Calculated properties

r2SCAN (VASP) predicts that O on Si's site at the double Shockley stacking fault (6,2) on (0001) in hexagonal carborundum (space group P63mc, No. 186) (polytype 4H, Zhdanov indices listed towards the silicon face, defect charge 0, with respect to its h site in the unfaulted crystal) (remark: not checked against measurements) has an E_site (cubic stacking, 0.9 Å from the fault midplane toward the anion face) of 0.002 eV, a site energy at 1.6 Å from the fault center toward the cation face (cubic stacking) of 0.001 eV, an E_site (cubic stacking, 3.5 Å from the fault midplane toward the anion face) of 0.010 eV, a site energy at 4.1 Å from the fault center toward the cation face (cubic stacking) of 0.002 eV and a site energy at 14.2 Å from the fault center toward the cation face (cubic stacking) of 0.024 eV. LDA on rescaled PBEsol geometries predicts that the solute Co on the (100) surface of Cu (space group Fm-3m) (unreconstructed, with the step along [011], on the vicinal (9 -1 1) surface with terraces 11.4 Å wide, one Co per 7.6 Å of step, relative to Co in place of a top-layer Cu atom in the terrace's middle) (remark: not checked against measurements) has a site energy E_site of an impurity substituting for a host Cu atom in the step-edge row of 0.07 eV, a site energy of the solute embedded in the lower terrace in place of a top-layer copper atom at the step foot of -0.28 eV, a site energy as a step-attached adatom (extra Cu atom referenced to the bulk) of 0.54 eV and an E_site (solute adatom on the terrace, μ_Cu = E_bulk per atom) of 1.11 eV.